compound  method  result
Σ39 (752)[-111] symmetric tilt grain boundary in bcc W  r2SCAN meta-GGA  radius of the largest sphere that contains no nucleus 2.17 Å
asymmetric 52.2° grain boundary (3 -4 0)/(2 -11 10) (Σ75) in bcc Mo  r2SCAN meta-GGA  largest Voronoi-vertex distance to the nearest nucleus 2.23 Å